Task: estimate the optB88-vdW result for a (010) slab of SnPtO<sub>4</sub> (No. 65) (13.2 Å thick) (remark: doubtful: it includes the strain energy of another functional's geometry).
Answer: specific surface energy 1.16 J/m2